{"formula": "the reaction Ti(NH2)I* → TiI* + NH2* on N/Ti-terminated TiN(100)", "xc": "optB88-vdW//rev-vdW-DF2", "remark": "this method puts whole depositions too far uphill", "ΔE_rxn (species adsorbed separately) [eV]": 1.84}
{"formula": "N(CH3)2* + N2H4* → HN(CH3)2* + NH2NH* on Mo(110)", "xc": "r2SCAN+rVV10//rev-vdW-DF2", "remark": "not checked against measurements", "ΔE_rxn (species adsorbed separately) [eV]": -0.52}
{"formula": "clean (0001) facet of Ru", "case": "reaction Ru(tmm)(CO)3 → Ru(tmm)(CO)2* + CO* (Ru(tmm)(CO)3 = tricarbonyl(trimethylenemethane)ruthenium) at a full inhibitor layer of C6H6 (bound by C6H6 → C6H6*; 2.5 per nm²), slab cell with a surface area of 1.57 nm²", "xc": "r2SCAN+rVV10", "remark": "not checked against measurements; includes a rearrangement of the surface; the inhibitors move aside, over an unknown barrier", "ΔE_rxn (separated reactants → adsorbed products) [eV]": -2.69}
{"formula": "reaction H2* + Cl* → HCl* + H* on Rh(111) precovered with 6.0 I per nm²", "case": "lateral cell area: 1.01 nm²", "xc": "RPBE//rev-vdW-DF2", "remark": "not checked against measurements", "ΔE_rxn (species adsorbed separately) [eV]": -0.01}
{"formula": "surface reaction CoI* → Co* + I* on the Al/Co-terminated CoAl(110) surface", "xc": "RPBE//rev-vdW-DF2", "remark": "this method puts whole depositions too far uphill; the program warned about an electronic state; may include the slab's own magnetism", "ΔE_rxn (species adsorbed separately) [eV]": -0.31}
{"formula": "elementary step MoNCl* → MoN* + Cl* on β-Mo2N(001) (Mo/N termination)", "xc": "optB88-vdW//rev-vdW-DF2", "remark": "this method puts whole depositions too far uphill", "ΔE_rxn (species adsorbed separately) [eV]": 0.60}
{"formula": "bond-breaking step that turns adsorbed AlH(CH3)F into adsorbed Al(CH3)F plus hydrogen adatom on Al/Ir-terminated IrAl(110)", "xc": "r2SCAN+rVV10//rev-vdW-DF2", "remark": "this method puts whole depositions too far uphill; a bond is so stretched that an adsorbate may be little more than its pieces", "ΔE_rxn (species adsorbed separately) [eV]": 0.11}
{"formula": "the reaction CHCHCHCHCHCHCCH* → CHCHCHCHCCH* + C2H2* on Al-terminated θ-CuAl2(001)", "xc": "rev-vdW-DF2", "remark": "not checked against measurements", "ΔE_rxn (species adsorbed separately) [eV]": 0.14}
{"formula": "4H-SiC(0001) with each outermost Si atom capped by a single OH", "case": "reaction O-H* + MoO2Cl2 → O-MoOCl2(OH)*, slab cell with a surface area of 0.98 nm²", "xc": "rev-vdW-DF2//r2SCAN+rVV10", "remark": "not checked against measurements; on the hexagonally stacked one of this polytype's two terraces", "ΔE_rxn (separated reactants → adsorbed products) [eV]": -0.04}
{"formula": "*SiCl2I2 → *SiCl2I + *I on TaSi2(10-12) (Si-terminated)", "xc": "rev-vdW-DF2", "remark": "not checked against measurements; the surface itself rearranges", "ΔE_rxn (species adsorbed separately) [eV]": -1.68}
{"formula": "amorphous Al2O3 with 7.2 OH/nm²", "case": "reaction Ru(cymene)(chd) → Ru(cymene)* + chd (Ru(cymene)(chd) = (1,3-cyclohexadiene)(p-cymene)ruthenium), slab cell with a surface area of 1.11 nm²", "xc": "rev-vdW-DF2//r2SCAN+rVV10", "remark": "not checked against measurements; one patch of a glass that a learned potential made; the adsorbed product is no minimum; the slab has a lower form", "ΔE_rxn (separated reactants → adsorbed products) [eV]": 1.75}
{"formula": "dissociation of adsorbed CH2OH into adsorbed CH2 and OH on Ni/Si-terminated NiSi(010) (lattice parameters b < a < c)", "xc": "optB88-vdW//rev-vdW-DF2", "remark": "not checked against measurements", "ΔE_rxn (species adsorbed separately) [eV]": -1.37}
{"formula": "dehydrated amorphous SiO2 with 1.4 free OH groups per nm² and strained, exposed Si atoms", "case": "reaction MoCl5 → MoCl4* + Cl* at a full inhibitor layer of aniline (bound by aniline → C6H6N* + H*; 1.4 per nm²), less one molecule per cell,, slab cell with a surface area of 1.45 nm²", "xc": "r2SCAN+rVV10", "remark": "not checked against measurements; one patch of a glass that a learned potential made; the slab has a lower form", "ΔE_rxn (separated reactants → adsorbed products) [eV]": -2.06}
{"formula": "reaction MoCp2* → Mo(Cp)* + (Cp)* on Si-terminated Mo3Si(110)", "xc": "rev-vdW-DF2", "remark": "this method puts whole depositions too far uphill", "ΔE_rxn (species adsorbed separately) [eV]": -1.08}
{"formula": "the reaction RuCp2* + H* → Ru(Cp)* + CpH* on Ru/Si-terminated CsCl-type RuSi(110)", "xc": "rev-vdW-DF2", "remark": "this method puts whole depositions too far uphill", "ΔE_rxn (species adsorbed separately) [eV]": -1.20}
{"formula": "the reaction CH3O* → HCHO* + H* on Cu(111)", "xc": "rev-vdW-DF2", "remark": "not checked against measurements", "ΔE_rxn (species adsorbed separately) [eV]": 0.94}
{"formula": "elementary step HCO* → CO* + H* on Si-terminated MoSi2(10-11) (hexagonal phase)", "xc": "RPBE//rev-vdW-DF2", "remark": "not checked against measurements", "ΔE_rxn (species adsorbed separately) [eV]": -0.36}
{"formula": "amorphous HfO2 with 6.7 OH/nm²", "case": "reaction O-H* + HfCl4 → O-HfCl3* + HCl at a full inhibitor layer of hexanethiol (bound by HexSH + OH* → C6H13S* + H2O; 4.2 per nm²), slab cell with a surface area of 1.19 nm²", "xc": "ωB97M-V//r2SCAN+rVV10", "remark": "not checked against measurements; one patch of a glass that a learned potential made; the separated products may be too high", "overall reaction energy, separated reactants to separated products [eV]": 0.19}
{"formula": "amorphous SiBCN with 8% H (modelled as Si28B24N54C8H10)", "case": "reaction Si-N + HF → Si-F + H-N of one molecule with one Si-N bond, at one 1.78 Å bond picked as typical, with the attacked Si bonded to 4 N, and the leaving N to 3 Si at angles of 111° and 122° to the bond", "xc": "r2SCAN+rVV10", "remark": "this method missed its lab check on reaction energies; the glass is a bond-switching model; this glass's gap and easiest reactions may be those of defects", "overall reaction energy from the free gas molecule and guest-free glass to the product (negative if downhill) [eV]": -0.79}
{"formula": "elementary step SiFCH3* + * → SiCH3* + F* on C54-TiSi2(111) with Si termination", "xc": "r2SCAN+rVV10//rev-vdW-DF2", "remark": "not checked against measurements", "ΔE_rxn (species adsorbed separately) [eV]": 0.39}
{"formula": "reaction Ti(N(CH3)2)2* + H* → Ti(N(CH3)2)* + HN(CH3)2* on Si-terminated TiSi(210) (axes b < c < a)", "xc": "RPBE//rev-vdW-DF2", "remark": "this method puts whole depositions too far uphill", "ΔE_rxn (species adsorbed separately) [eV]": 0.37}
{"formula": "decomposition of surface-bound SiCl4 to surface-bound SiCl3 and chlorine adatom on Co(0001)", "xc": "RPBE//rev-vdW-DF2", "remark": "not checked against measurements", "ΔE_rxn (species adsorbed separately) [eV]": -0.99}
{"formula": "the reaction Ti(CH3)Cl* → TiCl* + CH3* on Al-terminated Al3Ti(110)", "xc": "rev-vdW-DF2", "remark": "this method puts whole depositions too far uphill", "ΔE_rxn (species adsorbed separately) [eV]": 0.56}
{"formula": "surface reaction IrF* + H* = Ir* + HF* on the (111) facet of Ir", "xc": "RPBE//rev-vdW-DF2", "remark": "this method puts whole depositions too far uphill", "ΔE_rxn (species adsorbed separately) [eV]": 1.36}
{"formula": "Y2Si2O7 in the amorphous state", "case": "reaction Si-O + H2O → Si-OH + H-O of one molecule with one Si-O bond, attack at Si with 4 O nearest neighbors, breaking a typical 1.64 Å bond to O, which has 1 Si and 2 Y neighbors and bond angles of 97° and 124° with that bond", "xc": "r2SCAN on r2SCAN+rVV10 geometries", "remark": "the same calculation in r2SCAN+rVV10 missed its lab check on reaction energies; a learned potential made the glass; other bonds change too; the search is unsure in glasses with a metal", "overall reaction energy from the free gas molecule and guest-free glass to the product (negative if downhill) [eV]": 0.62}
{"formula": "amorphous Si3N4 surface with 4.3 NH2 nm⁻² and 4.3 NH nm⁻²", "case": "reaction [C4H7O2]* + HfCl4 → Cl* + [C4H7O2]HfCl3 at a full inhibitor layer of butanoic acid (bound by nPrCOOH + NH2* → C4H7O2* + NH3; 4.3 per nm²), less one molecule per cell,, slab cell with a surface area of 1.16 nm²", "xc": "r2SCAN+rVV10", "remark": "not checked against measurements; its edge-sharing tetrahedra may be unusually reactive; one patch of a glass that a learned potential made; the slab has a lower form", "ΔE_rxn (separated reactants → adsorbed products) [eV]": -0.81, "overall reaction energy, separated reactants to separated products [eV]": 0.34}
{"formula": "Cp–SiH bond scission in adsorbed cyclo[CH(SiH)CHCHCHCH] on Ni-terminated δ-Ni2Si(100) (both fragments adsorbed, axes b < a < c)", "xc": "r2SCAN+rVV10//rev-vdW-DF2", "remark": "not checked against measurements", "ΔE_rxn (species adsorbed separately) [eV]": 0.22}
{"formula": "Si-rich hydrogenated amorphous silicon nitride (a-SiN:H, 13 at.% H, Si52N56H16 supercell)", "case": "reaction Si-Si + H2O → Si-OH + H-Si of one molecule with one Si-Si bond, reaction at one typical bond 2.58 Å long, with 3 N and 1 Si around the attacked silicon and 3 N and 1 Si around the outgoing one, whose remaining bonds lie 100°, 117° and 123° from the reacting bond", "xc": "r2SCAN+rVV10", "remark": "this method missed its lab check on reaction energies; the glass is a bond-switching model; other bonds change too", "overall reaction energy from the free gas molecule and guest-free glass to the product (negative if downhill) [eV]": 0.18}
{"formula": "W(OH)F4(ads) → WOF4(ads) + H(ads) on Si-terminated tetragonal WSi2(112)", "xc": "rev-vdW-DF2", "remark": "this method puts whole depositions too far uphill", "ΔE_rxn (species adsorbed separately) [eV]": 0.23}
{"formula": "reaction Ta(N(CH3)2)4* → Ta(N(CH3)2)3* + N(CH3)2* on N-terminated ε-TaN(10-11)", "xc": "rev-vdW-DF2", "remark": "this method puts whole depositions too far uphill", "ΔE_rxn (species adsorbed separately) [eV]": -1.59}
{"formula": "the reaction HCHO* → CH2* + O* on Si-terminated CoSi2(111) precovered with 16.1 Si per nm²", "case": "1.12 nm² cell", "xc": "RPBE//rev-vdW-DF2", "remark": "not checked against measurements", "ΔE_rxn (species adsorbed separately) [eV]": 0.40}
{"formula": "reaction cyclo[C(CH2CH3)CH2CH2CHCH]* → EtCpH* + H* on Al-terminated RuAl(100)", "case": "EtCpH: 1-ethylcyclopentadiene", "xc": "RPBE//rev-vdW-DF2", "remark": "not checked against measurements", "ΔE_rxn (species adsorbed separately) [eV]": 0.28}